Computed values

TiVRu2 in Fm-3m by r2SCAN => real part of the relative permittivity at 633 nm 28, ε2 at 633 nm 41